First-principles data

Within GGA-PBEsol, DyIrSi3 in I4mm, #107 (ε_[100] = -1%, uniaxial) is found to have a net moment of 0.92 μB/atom. Within AM05, CuAl2-type iron digermanide (at 3 GPa) is found to have a net moment of 0.37 μB/atom. Within HSE, TiVRu2Si4 in P4/mmm, #123 (constrained to the TiVNi2Si4 lattice) is found to have a net moment of 0.22 μB/atom. Sc3CoCu2 in P2/m, #10 was studied in r²SCAN, where its net moment equals 0.03 μB/atom. MnRh2Ga in Fm-3m, #225 (ε_[001] = -1.5%, uniaxial) was studied in HSE, where its net moment equals 1.19 μB/atom. TiAg2Au in Fmmm, #69 was studied in GGA-PBEsol (remark: doubtful: it relaxed to a cell whose proportions differ from the given one's by over 8%), where its net moment equals 0.09 μB/atom. ScPdNiGa in F-43m, #216 (constrained to the TiPdNiGa lattice) was studied in HLE17, where its net moment equals 0.00 μB/atom. ScPt2Ni in P4/mmm, #123 was studied in optPBE-vdW, where its net moment equals 0.11 μB/atom.